First-principles data

Crystal & Space group & System & Method & Remark & Result \\
\hline
clean InP(110) slab & - & C atom (bonded to H and 2 O) of intact adsorbed HCOOH, adsorbed at an areal density of 0.68/nm² & r²SCAN on r²SCAN+rVV10 geometries & - & Bader effective charge of carbon in the ground state 1.63 e \\
NbN (niobium(III) nitride) & P-6m2 & solute Ag atoms, chemical potentials bounded by the elemental phases or spontaneous vacancy formation, competing compounds not considered & optB86b-vdW on r²SCAN geometries & the same calculation in r2SCAN missed its lab check; this route is in doubt & activation energy for N-vacancy-mediated diffusion at equilibrium under Nb-rich conditions, referenced to the most stable site 7.83 eV; equilibrium activation energy for diffusion by the N vacancy mechanism, relative to its most stable site (N-rich limit) 15.84 eV \\
gas-phase reaction RuCp2 + Si(OH)(OSiH3)3 → RuCp(OH) + Si(OSiH3)3(cyclo[CHCHCHCHCH]) & - & second reactant: a molecular model of a lone silanol; surface modeled: silica & ωB97M-V//ωB97X-D3(BJ) & not checked against measurements; another of the model's groups binds in the highest saddle, which may lie too low & singlet TS enthalpy at 298 K with respect to the isolated reactants (step 2 of 2) 261.0 kJ mol⁻¹ \\
ZrSi2 (zirconium disilicide) & Cmcm & unsupported 3.96-nm-thick nanosheet with (010) faces, made, atomic layers: 26, termination: Si on Zr (both surfaces), as-cut outer layer spacing: 2.14 Å & RPBE on rescaled r²SCAN geometries & - & N(EF) 0.330 states/(eV atom) \\
F on N's site with added H near the interface of Al2O3 on GaN(0001) & - & 4.7 Å deep in GaN, interface 1, Ga-face (0001) GaN/Al2O3 & TASK & one site in one model; shallow levels aren't counted; its depth differs with its charge & stable charge state q at EF = EV (GaN) 3 e; q(EF = E_CBM), GaN 1 e \\
hydroxylated monoclinic HfO2(-111), with 2.3 terminal OH and 2.3 bridging OH per nm² & - & Mo atom (in Cl3HMoO; bonded to O and 3 Cl, and to 2 O of the surface) of the adsorbed product of the step O-MoCl4* + H2O → O-MoCl3(OH)* + HCl (earlier: MoCl5 binds at O-H and loses Cl as HCl), coverage 0.76 per nm² & HSE06 ΔSCF on r²SCAN+rVV10 geometries & not checked against measurements; the product may have lower forms; about the mean of a spin-split line; functionals disagree widely; less sure for a transition metal in a compound & Mo 3d5/2 XPS binding-energy shift relative to Mo bonded to 6 C in gas-phase molybdenum hexacarbonyl 2.88 eV \\
Nb substituting for one Co atom at a depth of 4.3 Å in Co/Si-terminated CoSi(100) & - & - & r²SCAN+rVV10 on rescaled rev-vdW-DF2 geometries & the same calculation in rev-vdW-DF2 missed its lab check on pure metals; the slab may have a lower magnetic state; the clean slab may be magnetic & Nb_Co defect formation energy (μ_Nb from solid Nb, μ_Co from ferromagnetic bulk Co) 2.70 eV \\
vacancy–substitutional complex V_S–Al_W in a freestanding 2H-WS2 sheet & - & - & dielectric-dependent range-separated hybrid r²SCAN & a charge is only barely stable & q_max (stable charge states) 1 e; lowest accessible stable charge state q -2 e \\
nickel interstitial in amorphous SrTiO3 & - & charge state +1, EF at midgap, averaged over the lowest-energy site of each cell & DD-PBE0 on r²SCAN geometries & not checked against measurements; a learned potential made the glass & solution energy (atomic Ni reference) -3.49 eV \\
ZrN & Fm-3m & randomly placed B atoms on N sites, 2.9 per 100 lattice sites, or 6% of the N sites, atoms at rest, averaged over directions & PBEsol + Kubo-Greenwood & - & ρ_res 5.4 μΩ·cm; specific residual resistivity of the defects ρ0/c 1.9 μΩ cm per % of sites \\
bare Pnma-NiSi(010) (shortest cell edge along b) & - & surface Ni atom (bonded to 6 Si, and to W of the adsorbate; 1.3 Å below the adsorbate-free surface's top heavy atom) beside intact adsorbed WCl5, adsorbed at an areal density of 0.89/nm² & r²SCAN+rVV10 & the thin slab distorts; the surface is metastable, as it has a lower form; at best metastable, as a reacted form is lower & minimum Ni–Si bond length 2.30 Å; longest Ni-Si bond distance 2.53 Å; r(Ni_surf–W_ads) 3.20 Å \\
alpha-gallium mononitride & - & Li_Ga–Be_i pair, charge +1, spin 1/2, about Cs symmetry, nucleus: Ga with 4 N at 1.89 to 2.03 Å and 1 Li at 2.28 Å, 2.03 Å from the atom with the most spin & r²SCAN on HSE06 geometries & - & e²qQ/h for ⁶⁹Ga 32.5 MHz; ∫(ρ↑ − ρ↓) dV over the atom's Voronoi cell -0.002 electrons \\
bixbyite diindium trioxide & Ia-3 & B_O, relaxed off-site B, interstitial–vacancy-like configuration, defect charge +5 & hybrid DFT (HSE06) & - & on-site spring constant k_min of boron in the most compliant direction 28.3 eV/Å²; intermediate principal value of the onsite force-constant tensor Φii of the boron atom 31.7 eV/Å²; on-site spring constant k_max of boron in the direction of greatest stiffness 35.5 eV/Å² \\
ordered Hf0.5Zr0.5O2 & Pc & N_O–W_Hf pair, polar orthorhombic phase, Hf and Zr in alternate (001) planes, charge -1, spin 1, on the O site with 2 Hf and 2 Zr at a mean 2.19 Å, about C1 symmetry, nucleus: Zr with 7 O at 2.04 to 2.25 Å, 3.44 Å from the atom with the most spin & DD-PBE0 on HSE06 geometries & hardly checked against measurements for such a metal; the isotropic part lacks core polarization & ⁹¹Zr anisotropic hyperfine coupling constant b (A∥ = a + 2b) -0.29 MHz \\
NbAs (niobium monoarsenide) & I41md & unsupported 0.68-nm-thick nanosheet with (112) faces, made, 6 atomic planes, asymmetric terminations, Nb-terminated upper surface with an ordered array of 3.2 H adatoms per nm², 300 K, current parallel to [11-1] & DFT (r2SCAN) & not checked against measurements; magnetic here, unlike the bulk, perhaps spuriously; functionals differ widely on its moments & G_ball/W (ΔEF = -0.2 eV) 1.55 G₀/nm; G_ball/W (ΔEF = -0.1 eV) 0.890 G₀/nm; G_ball/W (ΔEF = +0.1 eV) 1.18 G₀/nm; G_ball/W (ΔEF = +0.2 eV) 2.24 G₀/nm \\
polar orthorhombic (Pca21) HfO2 with Ca on 6.25% of the cation sites and compensating vacancies on 3.12% of the O sites & - & (001) film at 0% biaxial strain, one quasi-random Hf30Ca2O62 cell, uniform polarization reversal with the polar and spacer layers swapping roles & r²SCAN+rVV10 & - & VTS per cation 33.46 Å3; calculated VBM–CBM gap (at the transition state) 4.31 eV \\